DFT (r2SCAN) run on CaCu₄In (space group F4̄3m), (211)-oriented surface finished: surface energy = 1.30 J/m²